First-principles data

## Si(100)-(2×1) with the dangling bond of every dimer atom saturated by one H, C atom (in CO2; bonded to 2 O, and to Si of the surface) of reacted CO2 (inserted into a surface Si-Si bond), surface concentration Γ = 0.85 nm⁻²
HSE06 ΔSCF on r²SCAN+rVV10 geometries results
remark: other products may be lower; less sure, as electrons probably drifted into a level that the hole pulls down
C 1s XPS peak position on a binding-energy scale zeroed at the adsorbate-free surface's vacuum level and calibrated with one measured line: 292.34 eV

## gaseous GeH(CF3), name: hydrido(trifluoromethyl)germanium
ωB97X-D3(BJ) results
E_ZPE: 0.537 eV
lowest harmonic vibrational wavenumber: 48 cm-1
highest harmonic frequency: 2005 cm-1

## gas-phase dissociative ionization e⁻ + Ir(NMe2)2 → Ir(NMe2) + NMe2⁺ + 2 e⁻
B2GP-PLYP-D3(BJ)//ωB97X-D3(BJ) results
remark: not checked against measurements; a ground state's spin is unsure; the ion is taken intact, though it has a lower isomer
reaction threshold energy from thermochemistry at 0 K: 12.34 eV

## α-quartz silica [P3_221], O vacancy neighboring a substitutional C impurity at the Si site, charge +1, spin 1/2, about C1 symmetry, nucleus: O with 1 C at 1.28 Å and 1 Si at 1.71 Å, 3.62 Å from the atom with the most spin
PBEsol on HSE06 geometries results
remark: this charge is never the stable one
isotropic part of the ¹⁷O hyperfine tensor: -6.84 MHz
uniaxial hyperfine constant b of the oxygen-17 nucleus (A∥ = a + 2b): -1.14 MHz
¹⁷O NQCC: -8.63 MHz
net spin within the atom's Voronoi cell: 0.017 electrons